Simulation summary

Co3TlAl2 (P4/mmm); DFT-PBEsol; cell volume per atom 12.7 Å³/atom
orthorhombic Y$_{2}$ScRh$_{3}$Ni$_{3}$In$_{3}$ (Imm2, No. 44), (010) biaxial strain, ε = +1%; r²SCAN+rVV10; cell volume per atom 17.0 Å³/atom
CaCu4In (F-43m), +1.5% uniaxial strain along [001], other dimensions held; hybrid DFT (HSE06); lowest optical phonon frequency at Γ (imaginary shown as negative) 94.85 cm^-1
tetragonal AuPd$_{2}$Sn (P4/mmm, No. 123); PET-OMat-S (machine-learned potential); bulk modulus B$_{0}$ 134 GPa
tetragonal LiZn$_{2}$GaO$_{4}$ (I$\bar{4}$2m, No. 121); hybrid DFT (HSE06); calculated smallest valence-to-conduction band gap at the same k-point 3.559 eV
Sn3SSe5 (P3m1); rVV10 (remark: doubtful: the gap is so narrow that the bands may be inverted); CBM effective mass 0.27 m_0
cubic Ba$_{2}$TiPdO$_{6}$ (Fm$\bar{3}$m, No. 225); DFT-PBEsol; enthalpy of formation -2.40 eV/atom
orthorhombic SrAuZn$_{2}$Si (Fmm2, No. 42); DFT-PBEsol; cell volume per atom 19.4 Å³/atom
tetragonal PdCu$_{2}$In (P4/mmm, No. 123); SCAN; density of states within about 0.2 eV of the Fermi energy 0.369 states/eV per atom; mean Fermi speed 7.584 10⁵ m/s
In4Al2AsSb5 (P3m1); hybrid DFT (HSE06); cell volume per atom 32.0 Å³/atom
orthorhombic Ga$_{2}$AlP$_{3}$ (Pmm2, No. 25); DFT-PBEsol; lowest optical phonon frequency at Γ (imaginary shown as negative) 72.89 cm^-1; average lattice thermal conductivity at 300 K 39.70 W/(m·K); average lattice thermal conductivity of the isotopically pure crystal at 300 K 40.63 W/(m·K)
orthorhombic AlSn$_{3}$Cu$_{2}$ (Fmm2, No. 42), -2.4% uniaxial deformation along [010]; DFT-PBEsol; lowest optical phonon frequency at Γ (imaginary shown as negative) 76.15 cm^-1